Calculated properties

monoclinic InGaZnO4 (space group P2/m), N(O), with its cations ordered, on the O site with 3 In + 1 Zn neighbours at a mean 2.12 Å, net spin 1 μB at charge +4 and 2 μB at charge +3, in a metastable form at charge +3; HISS (remark: it has rearranged away from the named sites; one charge is never the lowest (negative U); an unsure charge correction; from an extrapolated curve; such values missed their lab check); structural relaxation energy of the q = +3 state from the atomic positions of the q = +4 state 1.03 eV; S (q = +3, from the q = +4 geometry) 41
C15 ZrW2, r2SCAN structure; DFT (r2SCAN); ρ₀λ figure of merit in the constant-mean-free-path approximation 15.8 ×10⁻¹⁶ Ω m²
Al(C2H5)F2* → AlF2* + C2H5* on Al/Ir-terminated IrAl(110); RPBE//rev-vdW-DF2 (remark: this method puts whole depositions too far uphill); ΔEr (each adsorbed species calculated separately) -0.09 eV
α-cristobalite SiO2(101) slab terminated by 4.9 single Si–OH groups per nm² of surface, etch step (*O)Si(CH3)3 + HF(g) → *OH + SiF(CH3)3(g) (HF breaking the last Si-O back bond), 1.63 nm² cell; HSE06-D3(BJ)//r2SCAN+rVV10 with a ωB97M-V cluster correction (remark: not checked against measurements); pre-reaction adsorption energy (negative = favorable) -0.63 eV; overall reaction energy (isolated reactants to isolated products) -0.04 eV; energy of reaction from infinitely separated reactants to surface-bound products prior to desorption -0.65 eV; desorption energy E_des of the volatile product 0.61 eV
monoclinic HfO2, Va(O), on the O site with 4 Hf neighbours at a mean 2.20 Å, net spin 1 μB at charge -1 and 2 μB at charge -2; HISS (remark: the spin is unsure; the host also self-traps holes; such values missed their lab check); vertical emission energy for radiative hole capture at charge state -2 5.63 eV
the reaction CH2CHCCH* → CHCHCCH* + H* on Al-terminated θ-CuAl2(001); r2SCAN+rVV10//rev-vdW-DF2 (remark: the same calculation in rev-vdW-DF2 missed its lab check); activation barrier relative to the adsorbed reactant 0.96 eV; transition-state energy relative to the gas-phase reactant -1.84 eV
clean NiAl(110) slab, S atom (bonded to C, and to Al and Ni of the surface) of intact adsorbed COS, coverage 1.08 per nm²; PBEsol ΔSCF on r2SCAN+rVV10 geometries (remark: its lab check passed, but had no case like this; at best metastable, as a reacted form is lower); S 2p3/2 core-level binding energy (CLBE, Fermi-level reference, aligned to one measured peak) 162.07 eV
interstitial hydrogen impurity at the (011) twin plane of NiSi (MnP prototype), 1.51 solute atoms per nm²; RPBE (remark: not checked against measurements); energy of segregation from the same kind of site in bulk NiSi to the most stable site (negative if bound) -0.11 eV
gas-phase electron-impact dissociative ionization IrI(CO) + e⁻ → I⁺ + Ir(CO) + 2e⁻; r2SCAN-D4//ωB97X-D3(BJ) (remark: not checked against measurements; includes a large, rough spin-orbit shift; a ground state's spin is unsure); 0 K thermochemical threshold energy 12.83 eV
antiparallel bilayer of ZrSe2 with its upper layer shifted 1/6 of the cell's long diagonal from AbC CbA stacking, under a vertical pressure of 2 GPa, sites lettered from the bottom, anions in capitals, AbC AcB is at 1/3; r2SCAN+rVV10 (remark: not checked against measurements); H − H(AbC AcB) 82.85 meV per unit cell; vertical separation between the closest atomic planes of neighboring layers 3.182 Å; electrostatic potential offset between vacuum plateaus (top minus bottom) 21.6 mV
CNH2 on Al-terminated γ-TiAl(110); RPBE//rev-vdW-DF2 (remark: the same calculation in rev-vdW-DF2 missed its lab check); ΔEf (vs. CH4(g), NH3(g), H2(g)) 1.70 eV
the second transition state in the aqueous cleavage of the Ge-Ge bond of GeH2(GeH3)-GeH3 (a cluster model of germanium) by water (helped by F⁻), 3 further explicit waters, etchant at 1 mol/L, direct path with no adduct; at this point: 2 H transfers; ωB97M-V/SMD//B3LYP-D4; central Ge atomic charge (IAO) 0.68 e; net atomic charge of the leaving Ge from IAO population analysis -0.18 e
Al-doped rutile TiO2 with 2 Al replacing Ti and 1 O vacancy per 8 formula units, lowest arrangement found, stress-free; r2SCAN+rVV10 (remark: not checked against measurements; a lower form of the rutile cell exists); energy relative to 0.75 rutile TiO2 + 0.125 corundum Al2O3 237.2 meV per formula unit
polar o-HfO2 with 6.25% of the cations replaced by Ca and 3.12% of the O sites left vacant as compensation, (111) film at +2% biaxial strain, one quasi-random Hf30Ca2O62 cell, single domain, axis 1 the long one and 3 along the polarization as counted from fluorite; DFT (r2SCAN) (remark: not checked against measurements); stiffness coefficient C44 75 GPa; stiffness coefficient C55 51 GPa; stiffness coefficient C66 87 GPa
trigonal V2N (space group P-31m), Co diffusion by exchange with a vacancy, on V's site, paired with a vacancy of V; DFT (r2SCAN) (remark: not checked against measurements; a lower path may be missing; activation energies built on it missed their lab check); migration barrier within the (001) plane 2.59 eV; upper limit on the migration energy for diffusion in all three dimensions 2.76 eV; highest saddle-point energy for solute jumps, relative to the most stable solute–vacancy pair 1.57 eV
a-Si3N4 with 4.3 NH2/nm² and 4.3 NH/nm², reaction N-[C6H12BO2]* + MoCl5 → N-MoCl4* + [C6H12BO2]Cl at a full inhibitor layer of pinacolborane (bound by HBpin + H* → BC6H12O2* + H2; 1.7 per nm²), less one molecule per cell,, 1.16 nm² cell, gas at 10 Pa; transition-state theory on HSE06-D3(BJ)//r2SCAN+rVV10 (remark: not checked against measurements; its edge-sharing tetrahedra may be unusually reactive; one patch of a glass that a learned potential made; the slab has a lower form; with estimated vibrations); log10 of the rate constant from the adsorbed state in s⁻¹ at 400 °C -11.8
Si at Hf's lattice site in an m-HfO2(010) stack between Pt(111) electrodes, 3.2 Å from the electrode's outer plane at interface 1, in the monoclinic HfO2, at a site bonded to 7 O, 9.4×10¹³ per cm²; DFT (r2SCAN) (remark: one site in one model; the defect moves or rebonds away from this site); Bader charge transfer from defect to electrode, in electrons gained by the electrode -0.11; shortest interatomic distance from the Si atom to a bonded neighbor, O 1.68 Å; Bader charge of the Si atom 3.32 e
Co(0001) (clean), band of the wag of CH2 bonded to C and S (mixed with the rock of CH3 bonded to C; one mode per cell) at the reacting site after the step EtSH → SEt* + H* (EtSH dissociates at a bond to H), 0.8 nm² cell; DFT-PBEsol (remark: such values missed their lab check in r2SCAN+rVV10; the product may have lower forms); harmonic wavenumber 1182 cm-1
interstitial hydrogen near the interface between amorphous HfO2 and the underlying amorphous In3GaZn2O8, 1.7 Å into the amorphous HfO2 from interface 1, bonded to 1 O at charge +1, bonded to 1 In + 1 Zn at charge -1; hybrid DFT (HSE06) (remark: one site in one model; one charge is only metastable; its depth differs with its charge; this method missed its lab check; includes rebonding); ΔQ between the relaxed geometries of charge states +1 and -1 15.2 amu^½ Å
3-atom Ir cluster on the bare InP(110) surface, lowest form found, including any reaction with the surface; r2SCAN+rVV10 (remark: this method missed its lab check; an atom lies within the surface; may include a change of the surface itself; it reacts with the surface, and a lower structure may well be missing); energy released per atom when isolated adatoms aggregate into the cluster (positive if exothermic) 1.51 eV
Ce-doped monoclinic Hf0.5Zr0.5O2 (P21/c) with 6.25% of cation sites substituted, clamped to the polar phase's (001) plane at -2% biaxial strain, in its own lowest orientation, one quasi-random Hf15Zr15Ce2O64 cell; r2SCAN+rVV10; average effective coordination number of Ce 6.6; mean bond length of cerium atoms 2.229 Å; average effective coordination number of Hf 6.6; mean bond length of hafnium atoms 2.112 Å; average effective coordination number of Zr 6.6; mean bond length of zirconium atoms 2.125 Å
substrate-free Hf0.5Zr0.5O2 film 2 cation layers thick, cut parallel to the (010) plane of the non-polar Pbcn crystal, indexed on a 4.9 × 5.7 × 5.2 Å cell, Hf and Zr in alternate planes, bare; r2SCAN+rVV10 (remark: not checked against measurements; it may have no barrier to the lower form; only metastable); average bond length of 2-fold coordinated O at the surface with the higher vacuum level 1.99 Å; mean Bader charge on O atoms coordinated to 2 cations on the higher-vacuum-level face -1.25 e; average bond length of 3-fold coordinated O at the surface with the higher vacuum level 2.07 Å; mean Bader charge on O atoms coordinated to 3 cations on the higher-vacuum-level face -1.28 e
bare Cu(111), reaction [C2H5O]* + HfCl4 → Cl* + [C2H5O]HfCl3 at a full inhibitor layer of ethanol (bound by EtOH → C2H5O* + ½ H2; 4.7 per nm²), 1.48 nm² cell, gas at 10 Pa; transition-state theory on rev-vdW-DF2//r2SCAN+rVV10 (remark: not checked against measurements; a lower path may exist; from a constrained structure, not a true saddle; the top may be a constrained point on the way into the layer; with estimated vibrations); log₁₀ of the net reaction rate per surface site (s⁻¹) at 150 °C, side reactions ignored -1.5; log₁₀ of the net reaction rate per surface site (s⁻¹) at 250 °C, side reactions ignored -1.0; log₁₀ of the net reaction rate per surface site (s⁻¹) at 350 °C, side reactions ignored -0.7
bare W(110), reaction [C6H4N3]H* + Hf(NMe2)4 → [C6H4N3]Hf(NMe2)3* + HNMe2 (Hf(NMe2)4 = tetrakis(dimethylamido)hafnium) at a full inhibitor layer of benzotriazole (bound by benzotriazole → C6H5N3*; 2.0 per nm²), 1.48 nm² cell, gas at 10 Pa; transition-state theory on r2SCAN+rVV10 (remark: not checked against measurements; with estimated vibrations); log₁₀ of the net reaction rate per surface site (s⁻¹) at 150 °C, side reactions ignored 3.9; log₁₀ of the net reaction rate per surface site (s⁻¹) at 250 °C, side reactions ignored 2.2; log₁₀ of the net reaction rate per surface site (s⁻¹) at 350 °C, side reactions ignored 0.8
polar o-ZrO2 with 3.12% of the cations replaced by Sr and 1.56% of the O sites left vacant as compensation, (111) film at -2% biaxial strain, one quasi-random Zr31SrO63 cell, uniform polarization reversal with the polar and spacer layers swapping roles; r2SCAN+rVV10 (remark: not checked against measurements); switching barrier Eb 41.3 meV per formula unit; E_reversed − E_initial (dopants fixed in place) 33.4 meV per formula unit; Ps = ΔP/2 along the c axis 51.1 μC cm⁻²; spontaneous polarisation normal to the film surface, Ps,⊥ 30.5 μC cm⁻²
GaN (space group P6_3mc) doped with 6.1×10²⁰ cm⁻³ of Si replacing 1.39% of the N atoms, periodic array of neutral dopants, at the undoped r2SCAN lattice, no spin-orbit coupling; LAK on r2SCAN geometries (remark: not checked against measurements); doping-induced conduction band edge shift (aligned at the host cores) 0.064 eV; CBM spectral weight 96 %; Si contribution to the conduction band minimum 0.5 %; difference in conduction band edge energy between spin channels (minority minus majority) 0.009 eV
reaction MoCp(CO)2(NO)* → MoCp(CO)(NO)* + CO* on Mo(321) precovered with 1.8 (Cp) per nm², 1.67 nm² cell; harmonic transition-state theory on rev-vdW-DF2 (remark: this method missed its lab check on clean surfaces' barriers; may be too fast, as any rise to the separated fragments isn't counted); common logarithm of the reaction probability per surface collision from the gas phase at 300 °C, layer blocking not included 0.0
a 3-atom Mg cluster on Si(111), with one H on each top Si atom, lowest flat-lying form; r2SCAN+rVV10; smallest Mg-Mg separation within the cluster 3.09 Å; shortest bond length to surface H 2.54 Å; net Bader charge of the cluster 0.48 e; net spin magnetization of the cluster by Hirshfeld partitioning 0.0 μ_B; adhesion energy relative to the free cluster frozen in its supported geometry (positive = bound) 0.57 eV
gaseous SnH2(CO)⁺, doublet, cation of: carbonyldihydridotin; ωB97X-D3(BJ); zero-point vibrational energy 0.532 eV; lowest harmonic frequency 196 cm-1; maximum harmonic wavenumber ν̃_max 2351 cm-1
tetragonal (P42/nmc) ZrO2 co-doped with Gd on 3.12% and Sc on 3.12% of the cation sites, with compensating vacancies on 1.56% of the O sites, stress-free, one quasi-random Zr30GdScO63 cell; HSE06 on r2SCAN+rVV10 geometries (remark: not checked against measurements; 4f levels left out); shift of the highest occupied level from its position in the polar Pca2_1 phase, using anion alignment -0.11 eV; conduction-band-minimum shift from the polar Pca21 phase's value, anion-aligned 0.55 eV
zinc- and tantalum-codoped wurtzite AlN, with 16.7% and 8.33% of cation sites occupied, respectively, stress-free, one quasi-random Al36Zn8Ta4N48 cell, uniform polarization reversal through the layered hexagonal structure; DFT (LDA) (remark: not checked against measurements); switching barrier Eb 170.5 meV per formula unit; E_reversed − E_initial (dopants fixed in place) 1.9 meV per formula unit; Ps = ΔP/2 along the c axis 132.3 μC cm⁻²
an O vacancy near the interface of amorphous SiO2 on amorphous InGaZnO4 (model 2), 2.9 Å into the amorphous SiO2 from interface 1, at a site bonded to 2 Si, Fermi level at the VBM of amorphous InGaZnO4, against O2 molecules; hybrid DFT (HSE06) (remark: one site in one model; the defect moves or rebonds away from this site; not converged with the cell's size; not checked against measurements); E_form(q = +1) 1.20 eV